According to ωB97X-D3(BJ), gaseous Cu(NH2)⁺ (doublet, cation of: amidocopper) has a harmonic vibrational frequency of mode 1 of 6 (ascending order) of 467 cm-1, a harmonic vibrational frequency of mode 2 of 6 (ascending order) of 617 cm-1, a harmonic vibrational frequency of mode 3 of 6 (ascending order) of 645 cm-1, a harmonic vibrational frequency of mode 4 of 6 (ascending order) of 1557 cm-1, a harmonic vibrational frequency of mode 5 of 6 (ascending order) of 3474 cm-1 and a harmonic vibrational frequency of mode 6 of 6 (ascending order) of 3561 cm-1.
At the HSE06 on r2SCAN geometries level, an H atom (of a hydroxyl; nearest O at 0.975 and 2.18 Å; its O has In at 2.13 Å (which has 6 O), In at 2.18 Å (6 O), In at 2.25 Å (6 O)) at interstitial H (charge +1; as a hydroxyl; nearest metals In at 2.4 Å, In at 2.5 Å, In at 2.6 Å, Ga at 3.1 Å and In at 3.1 Å) in amorphous multicomponent oxide with In, Ga and Zn cations in a mole ratio of 3:1:1 (remark: such values missed their lab check, which had only other elements; a learned potential made the glass) shows a quadrupolar coupling C_Q(²H) of 0.270 MHz and a quadrupolar asymmetry parameter ηQ of 0.01.
At the B3LYP-D4/C-PCM level, the intermediate in the aqueous cleavage of the Si-O bond of Si(OH)-O at a bridgehead of the cage Si(OSiH2O)3SiH (a cluster model of SiO2) by HF (3 further explicit waters, etchant at 1 mol/L, associative path; at this point: adduct) shows a length of the Si–O bond to the leaving group of 1.670 Å, a silicon–fluorine distance in the new bond of 1.717 Å and a bond angle between the newly attached and departing groups of 92 degrees.
According to PBE0-D3(BJ)//ωB97X-D3(BJ), the gas-phase dissociative ionization e⁻ + Fe(C4H6)(CO) → Fe(CO) + 1,3-C4H6⁺ + 2 e⁻ (ligand: butadiene) (remark: not checked against measurements; a ground state's spin is unsure) has a thermochemical reaction threshold ΔE(0 K) of 10.95 eV.
At the r2SCAN+rVV10 level, C on Sb's site in free-standing monolayer antimonene (buckled honeycomb) (remark: not checked against measurements) shows a formation energy when neutral (from graphite and solid Sb) of 3.42 eV and a formation energy when neutral (with Sb from the monolayer itself and the rest from the elements) of 3.61 eV.
At the ωB97X-D3(BJ) level, gaseous SiH2ClBr⁻ (doublet, anion of: bromochlorosilane) shows a Si partial atomic charge (Hirshfeld) of 0.04 e, a Hirshfeld charge on each H atom of -0.11 e, a Cl partial atomic charge (Hirshfeld) of -0.38 e, a Br partial atomic charge (Hirshfeld) of -0.44 e, a Hirshfeld spin population on the Si atom of 0.61 and a per-atom H Hirshfeld spin population of 0.03.
According to rev-vdW-DF2, the reaction BCl* → B* + Cl* on Mo(321) has a d(B–Cl) at the transition state for the bond being cleaved of 2.16 Å, a ν‡ (magnitude of the imaginary frequency, fixed slab) of 104 cm-1, a net Bader charge of the adsorbate at the transition state of -1.00 e and a ZPE(TS) − ZPE(reactant state) of -0.01 eV.
At the transition-state theory on rev-vdW-DF2//r2SCAN+rVV10 level, the reaction Ru(tmm)(CO)3 → C7H5O3Ru* + H* (by C-H scission, and then H2O leaves to the gas, taking the surface's OH with it; Ru(tmm)(CO)3 = tricarbonyl(trimethylenemethane)ruthenium) on wurtzite CoO(0001) with 5.7 bridging OH per nm² (a model of native cobalt oxide) (1.40 nm² cell, gas at 10 Pa) (remark: this method missed its lab check on sticking probabilities; a lower path may exist; this method nearly closes the oxide's gap; with estimated vibrations) shows an activation energy of the reaction from the adsorbed state, from the local Arrhenius slope at 250 °C of 0.69 eV, a base-10 logarithm of the unimolecular rate constant from the adsorbed state in s⁻¹ at 250 °C of 5.8, a log10(k_−1/s⁻¹) for the reverse step at 250 °C of 8.5 and a log10 of the reaction probability at 250 °C of -9.9.